Computed values

GW (G0W0 from r2SCAN) run on half-Heusler VRuSb, start: r²SCAN finished: calculated bandgap = 0.43 eV
DFT-r2SCAN run on Tl2LaBr5(100) (#62) finished: γ_surf = 0.16 J m⁻²